{"formula": "half-Heusler ScPdSb", "case": "under biaxial strain of +0.75% in the (110) plane", "xc": "GGA-PBE", "lowest ω_opt(Γ) (< 0 if imaginary) [1/cm]": 162.0}
{"formula": "Sc3AlN4", "sg": "I4/mmm", "case": "+1% biaxial strain in the (001) plane", "xc": "r²SCAN", "lowest ω_opt(Γ) (< 0 if imaginary) [1/cm]": -149.5}
{"formula": "GeSiO₄", "sg": "Cmmm", "xc": "PET-OMat-S (machine-learned potential)", "lowest ω_opt(Γ) (< 0 if imaginary) [1/cm]": 139.6}
{"formula": "Ca₂ZnO₂Cl₂", "sg": "I4/mmm", "case": "P = 15 GPa", "xc": "PBEsol+D3", "lowest ω_opt(Γ) (< 0 if imaginary) [1/cm]": 137.7}